paolovite (Pd2Sn): theory against experiment

### Band gap
| source | value | notes |
|---|---|---|
| WC | 0.00 eV | calculated |
| DFT (PBE) | 0.00 eV | calculated |
| mBEEF | 0.00 eV | calculated |
| DFT (PBEsol) | 0.00 eV | calculated |
| r2SCAN meta-GGA | 0.00 eV | calculated |
| BLYP | 0.00 eV | calculated |
| HSE06 hybrid DFT | 0.00 eV | calculated |
| r2SCAN-L | 0.00 eV | calculated |
| experiment | 0 eV | C37, a metal, no gap |

### Density
| source | value | notes |
|---|---|---|
| DFT (PBE) | 10.62 g/cm³ | calculated |
| DFT (PBEsol) | 11.16 g/cm³ | calculated |
| r2SCAN meta-GGA | 10.91 g/cm³ | calculated |
| experiment | 11.08 g/cm³ | paolovite, calculated from cell, X-ray |

### Superconducting temperature
| source | value | notes |
|---|---|---|
| r2SCAN meta-GGA | 0 K | calculated |
| PBEsol + spin-orbit coupling | 0 K | calculated |
| experiment | 0.41 K | C37 |